Computed values

LaNiRuAs2 in P4/nmm
functional: r2SCAN
nearest-neighbour Ni–As distance: 2.39 Å
nearest-neighbour Ru–As distance: 2.49 Å
nearest-neighbour La–As distance: 3.16 Å

Ti3VFe8 in R3m
functional: r2SCAN
Fe–Fe nearest-neighbor distance: 2.39 Å
nearest-neighbour Ti–Fe distance: 2.80 Å
nearest-neighbour V–Fe distance: 2.81 Å

Ag6HgF8 in R-3
functional: r2SCAN
nearest-neighbour Ag–F distance: 2.23 Å
nearest-neighbour Hg–F distance: 2.38 Å

CoPt4Be in P4/mmm
functional: r2SCAN
nearest-neighbour Pt–Be distance: 2.41 Å
nearest-neighbour Co–Pt distance: 2.62 Å

ZrCuZn in P-6m2
functional: r2SCAN
nearest-neighbour Cu–Zn distance: 2.52 Å
Zr–Zr nearest-neighbor distance: 2.88 Å

C10H18O4S2 in P21/c
functional: r2SCAN+rVV10
nearest-neighbour C–H distance: 1.09 Å
C–C nearest-neighbor distance: 1.21 Å
nearest-neighbour O–S distance: 1.44 Å

V12MnGa3 in Pmmm
functional: r2SCAN
V–V nearest-neighbor distance: 2.27 Å
nearest-neighbour V–Mn distance: 2.60 Å
nearest-neighbour V–Ga distance: 2.65 Å

C11H15Cl6NO3 in P21
functional: r2SCAN+rVV10
nearest-neighbour H–N distance: 1.02 Å
nearest-neighbour H–O distance: 1.02 Å
nearest-neighbour C–H distance: 1.09 Å
nearest-neighbour C–O distance: 1.22 Å
C–C nearest-neighbor distance: 1.50 Å
nearest-neighbour C–Cl distance: 1.78 Å

Mg2Rh3Ge in P-3m1
functional: r2SCAN
nearest-neighbour Mg–Rh distance: 2.60 Å
nearest-neighbour Rh–Ge distance: 2.61 Å

NbRu6Ga5 in Cmmm
functional: r2SCAN
nearest-neighbour Ru–Ga distance: 2.57 Å
nearest-neighbour Nb–Ru distance: 2.65 Å

Li4GeRuO6 in C2
functional: r2SCAN
nearest-neighbour Ge–O distance: 1.90 Å
nearest-neighbour Ru–O distance: 1.99 Å
nearest-neighbour Li–O distance: 2.04 Å

Zr2Ti2BiAs in I4mm
functional: r2SCAN
nearest-neighbour Ti–As distance: 2.71 Å
nearest-neighbour Zr–As distance: 2.80 Å
nearest-neighbour Ti–Bi distance: 2.90 Å